Within N12, ordered Ba₀.₅Sr₀.₅Tl₂Te₂ (No. 10) is found to have an electron effective mass of 0.41 electron masses.